* Ruddlesden-Popper-type Sr4Ti3O10 with 1 La and 1 Al substituting for Sr and Ti, respectively, per 2 formula units, most stable of the configurations tested, unstressed, C2 space group: r²SCAN+rVV10 (remark: not checked against measurements) effective number of nearest neighbors around La 11.1, maximum lanthanum offset with respect to its site in the ideal structure 0.10 Å, mean distance between titanium and its coordinating neighbours 1.949 Å, minimum Ti bond distance d_min 1.917 Å, effective number of nearest neighbors around Ti 6, maximum titanium offset with respect to its site in the ideal structure 0.08 Å
* monoclinic ZrO2 [P21/c], vacancy of Zr, net spin 0 μB at charge 0 and 1 μB at charge -1: r2SCAN meta-GGA (remark: a lower electronic state was found; one vibration describes it poorly; from an extrapolated curve; such values missed their lab check) S (q = -1, from the q = 0 geometry) 120
* TiN [Fm-3m], free-standing 0.98 nm diameter [110] nanowire, 24 atoms per repeat, as Ti12N12: r2SCAN meta-GGA (remark: this method missed its lab check on elements' work functions; magnetic here, unlike the bulk, perhaps spuriously) work function 4.17 eV
* amorphous ZrO2 on an amorphous Al2O3 substrate, O atom (bonded to 4 Zr at 2.08 to 2.73 Å; 1.8 Å into the amorphous ZrO2 from the interface) in a stack: PBEsol ΔSCF on HSE06 geometries (remark: atoms' shifts narrowly missed their lab check; one small model of the interface) O 1s binding energy shift relative to the average inside the amorphous ZrO2 -0.52 eV, initial-state component of the oxygen 1s chemical shift from the mean peak position inside the amorphous ZrO2 -0.45 eV, electronic relaxation contribution to the O 1s BE shift from the average over interior oxygen atoms of the amorphous ZrO2 -0.07 eV
* InGaZnO4 [P2/m], Ir on Ga's site, with its cations ordered, net spin 0 μB at charge +2 and 1 μB at charge +1: DD-r²SCAN configuration-coordinate difference ΔQ between the q = +2 and q = +1 equilibrium geometries 2.92 amu^½ Å, max. atomic displacement, +2/+1 0.18 Å
* InCp adsorbed on hydroxylated bixbyite In2O3(111), with 3.4 bridging OH per nm², undissociated, 0.56 molecules/nm²: r²SCAN+rVV10 adsorbate net charge from Bader analysis 0.06 e, shift in the local vacuum level above the surface upon adsorption -0.27 eV
* aqueous conversion of [Fe(C3H11N2)(OH)(H2O)4]³⁺ (octahedral, sextet, ligand bound by 1 amine N, protonated at amine N) to [Fe(C3H11N2)(OH)(H2O)3]³⁺ (trigonal bipyramidal, sextet, ligand bound by 1 amine N, protonated at amine N), balanced by liquid water; ligand, in any protonation state: 1,3-diaminopropane: ωB97M-V/SMD//B3LYP-D4 with no outer waters (remark: not checked against measurements) standard Gibbs energy difference (products − reactants) at 25 °C 28.5 kJ/mol
* bare W(110) versus amorphous Si3N4 with 4.3 NH2 and 4.3 NH per nm², initial uptake of HfCl4 after the inhibitor 1-hexyne (100 Pa; a layer with a one-molecule gap in each cell wherever it stays), precursor at 10 Pa: transition-state theory on r²SCAN+rVV10 (no better than guessing on published processes) (remark: this method missed its lab check on sticking probabilities; first steps on ideal surfaces, not a film's selectivity; one patch of a glass that a learned potential made; the slab has a lower form; this approach missed its lab check on selectivity; uptake on Si3N4 may be too high; uptake on W(110) is rough) log10 of the uptake rate ratio of W(110) to Si3N4 at 150 °C -15.4
* TiN(001)/m-HfO2(010)/TiN(001) (+3.7 O/nm²), Hf atom (bonded to 5 O at 1.94 to 2.27 Å and 1 F at 2.20 Å; bonded to the added F; 3.0 Å into the monoclinic HfO2(010) from the electrode's outer plane) at F on O's site (2.0 Å into the monoclinic HfO2(010) from the electrode's outer plane) in a stack: r²SCAN ΔSCF (remark: atoms' shifts narrowly missed their lab check; one small model of the interface; a final state screened by an electron from the metal, up to 1 eV under the poorly screened one; the oxide's binding energies are probably too high) Hf 4f binding-energy shift from gaseous HfF4 (Fermi-level reference for the solid, vacuum-level reference for the gas) -8.38 eV
* initially clean, siloxane-terminated α-quartz SiO2(0001) with 2.8 O/nm² replaced by F (2 F per O), simulation cell with a 1.44 nm² cross-section parallel to the surface: r²SCAN+rVV10 (remark: a rebuilt layer, which a real surface needn't reach) valence band maximum of the slab's upper half relative to vacuum -9.09 eV, LUMO level of the upper half of the slab relative to vacuum -1.94 eV
* wurtzite AlN with Zn on 4.17% of the cation sites and Ge on 4.17% of the cation sites, stress-free, one quasi-random Al44Zn2Ge2N48 cell: r²SCAN+rVV10 mean Z*_⊥(N), perpendicular to c -2.53 e, average Born effective charge of N along the c axis -2.68 e
* (2×1) reconstruction of clean Si(001), gain peak (mostly the Si-H stretch of SiH bonded to three Si) in the infrared difference spectrum (after less before, reacting groups only, field normal to the surface, 20 cm-1 line width) of the step SiH3CH3(g) → SiH2CH3* + H* (at neighbouring atoms of two dimers in one row (bare Si and bare Ge)), cell covering 2.4 square nanometres: r²SCAN+rVV10 (remark: the product may have lower forms) harmonic frequency ω 2144 cm^-1
* Ir_6 cluster on monolayer WS2, no chemical reaction with the support: r²SCAN+rVV10 (remark: this method missed its lab check) energy of the heaped or upright form less the flat-lying form -1.29 eV
* amorphous SiO2 on an amorphous InGaZnO4 substrate, O atom (bonded to 1 Ga at 1.89 Å, 2 Zn at 2.03 to 2.14 Å and 1 In at 2.10 Å; 2.7 Å into the amorphous InGaZnO4 from the interface) in a stack: PBEsol ΔSCF on HSE06 geometries (remark: atoms' shifts narrowly missed their lab check; one small model of the interface) O 1s binding energy shift relative to the average inside the amorphous InGaZnO4 0.90 eV, initial-state component of the oxygen 1s chemical shift from the mean peak position inside the amorphous InGaZnO4 0.86 eV, electronic relaxation contribution to the O 1s BE shift from the average over interior oxygen atoms of the amorphous InGaZnO4 0.04 eV
* gas-phase dissociative electron attachment e⁻ + Ge(O)Me → GeMe⁻ + O: PBE0-D3(BJ)//ωB97X-D3(BJ) (remark: not checked against measurements) thermochemical threshold at 0 K 3.71 eV
* graphite(0001), one impact of a neutral 5 eV Ar atom, incident at 45° from the normal, on a line that passes 1.90 Å from C at the top and 0.92 Å from C at the top, slab at 0 K, at the moment of the greatest force on the projectile: RPBE on r²SCAN geometries (remark: not checked against measurements; one trajectory, not a mean) potential energy relative to the slab at rest and the projectile at infinity 1.99 eV